DFT results

HSE06 predicts that CaSO3 in P21/c has a calculated electronic band gap of 6.45 eV.
HSE06 predicts that PdGeSe4 in P2/m, no. 10 has a calculated electronic band gap of 0.22 eV.
r²SCAN gives Y6CoRh2 in P21/c, no. 14 a calculated electronic band gap of 0.00 eV.
r²SCAN gives LaMg5Zn2 in Immm, no. 71 a calculated electronic band gap of 0.00 eV.
HSE06 gives WMo2S6 in P-6m2 a calculated electronic band gap of 1.43 eV.
In the lab, CuSbS2 (Pnma) shows a band gap of 1.5 eV (approximate). r²SCAN gives copper antimony disulfide (CuSbS2) in Cc, no. 9 a calculated electronic band gap of 0.98 eV.
r²SCAN+rVV10 predicts that K2Yb2BiSb in P4mm has a calculated electronic band gap of 0.10 eV.
HSE06 gives NaCuGaF6 in P-31c, no. 163 a calculated electronic band gap of 4.46 eV.
HSE06 predicts that C5H5N5O5 in C2/c, no. 15 has a calculated electronic band gap of 2.26 eV.
HSE06 gives SrUCl6 in R-3, no. 148 a calculated electronic band gap of 3.30 eV.
r²SCAN+rVV10 gives KScSe4 in P4/nbm a calculated electronic band gap of 0.45 eV.
HSE06 predicts that Na3SbO(PO4)2 in P212121, no. 19 has a calculated electronic band gap of 4.81 eV.
r²SCAN+rVV10 predicts that Na2Li2SrBi2 in R-3m, no. 166 has a calculated electronic band gap of 0.87 eV.
HSE06 gives CsKUF6 in P312, no. 149 a calculated electronic band gap of 3.59 eV.
HSE06 predicts that RbBeF3 in P212121, no. 19 has a calculated electronic band gap of 9.10 eV.
As measured, ZnSe0.5Te0.5 (alloy, F-43m) has a band gap of 2.12 eV. GW (G0W0@r²SCAN) gives Zn2TeSe in R3m, no. 160 a calculated electronic band gap of 1.88 eV.
HSE06 predicts that Sr2Pt2O7 in Fd-3m, no. 227 has a calculated electronic band gap of 0.00 eV.
HSE06 predicts that K4BaF6 in R-3c, no. 167 has a calculated electronic band gap of 7.46 eV.
r²SCAN+rVV10 gives C8H9NO2S in P-1, no. 2 a calculated electronic band gap of 3.37 eV.
HSE06 gives C22H30O6S2 in P-1 a calculated electronic band gap of 2.71 eV.
r²SCAN gives LaZn9In2 in R-3m, no. 166 a calculated electronic band gap of 0.00 eV.
HSE06 gives Ag3TcBr6Cl2 in C2/m, no. 12 a calculated electronic band gap of 0.00 eV.
r²SCAN+rVV10 predicts that Ca2YAgTe4 in P2/m, no. 10 has a calculated electronic band gap of 0.71 eV.
HSE06 predicts that Rb2PbI2F2 in I4/mmm, no. 139 has a calculated electronic band gap of 3.88 eV.
In experiments on Ag2GeTe3 (phase not stated), the band gap is 0.25 eV (existence of the compound disputed). HSE06 gives Ag2GeTe3 in Cmc21 a calculated electronic band gap of 0.70 eV.
HSE06 gives Tl3Ag(SeO4)2 in P-3m1, no. 164 a calculated electronic band gap of 4.11 eV.
HSE06 gives C26H29HgNO3 in P1, no. 1 a calculated electronic band gap of 3.84 eV.
HSE06 predicts that Na4Au2BiSb in Amm2, no. 38 has a calculated electronic band gap of 0.67 eV.
r²SCAN+rVV10 gives CsRbH2Cl4 in I422, no. 97 a calculated electronic band gap of 6.07 eV.
HSE06 gives C20H31N8O11V3Zn2 in P1, no. 1 a calculated electronic band gap of 3.46 eV.
HSE06 predicts that C6H10N4 in P21/c, no. 14 has a calculated electronic band gap of 3.80 eV.
HSE06 gives GaGe2Bi in I-42d a calculated electronic band gap of 0.00 eV.